We ran MACE-MPA-0 (machine-learned potential) on Ti4N3 in Cmmm (remark: without LO-TO splitting) and found that its highest Γ-point phonon frequency is 598 cm-1.